DFT results

TaW2B4 (space group Immm), (112)-oriented surface | r2SCAN meta-GGA | r2SCAN E_ads(CO2, molecular) -0.97 eV